Calculated properties

La₃Al (space group No. 139) / DFT-PBEsol / volume per atom 29 Å3/atom
GdTi4C2O4 (space group P2/m) / DFT-r2SCAN / calculated E_gap 0.0 eV
Ni₆TeO₈ (space group No. 225) / r2SCAN+U / calculated direct band gap 0.83 eV / calculated energy gap including spin-orbit interaction 0.76 eV
CdRh₂S₄ (space group No. 227), start: r²SCAN / G₀W₀@r2SCAN / smallest direct quasiparticle gap from G0W0 on top of r2SCAN 1.67 eV / E_g,dir − E_g (G0W0 on r2SCAN) 0.09 eV
Ga₃AlN₄ (space group No. 31), He at an interstitial site / DFT-r2SCAN / E_b of one added He atom -1.87 eV / V(host + one He atom) − V(host) 3.1 Å^3 / change in the cell's net magnetic moment due to a single helium interstitial 0.00 μ_B
HgBiAs (space group No. 156) / r2SCAN+rVV10 / elongation of the equilibrium morphology 1 / flatness of the minimum-surface-energy crystal shape 1.15 / surface area fraction of the dominant form on the equilibrium crystal shape 27 % / Wulff-averaged surface energy 0.46 J/m2 / E_form (5 nm NP) 0.152 eV per atom / sphericity of the Wulff shape 0.96
Hf₁₀Ta₆C₁₅ (space group No. 229) / DFT-r2SCAN / calculated density 13.33 g cm⁻³ / energy above the lowest-energy combination of other phases 20 meV atom⁻¹ / crystal binding energy relative to isolated atoms 8.23 eV per atom / electronic DOS g(E_F) 0.20 per eV per atom
CuF3 (space group Fd-3m) / r2SCAN+U / volume per atom 15 Å3/atom
Ni₇CuGe₂Si₂ (100) (space group No. 6), slab: large / DFT-r2SCAN / r²SCAN ΔE_ads(H) -0.38 eV
litidionite (KNaCuSi₄O₁₀) / DFT-r2SCAN / calculated E_gap 2.1 eV
Fe₃Co₄Al (space group No. 229) / DFT-r2SCAN / volume per atom 11 Å3/atom
V₂Ga₂C (space group No. 194) / DFT-r2SCAN / calculated density 6.44 g cm⁻³ / energy above the lowest-energy combination of other phases -1 meV atom⁻¹ / crystal binding energy relative to isolated atoms 5.00 eV per atom / electronic DOS g(E_F) 0.51 per eV per atom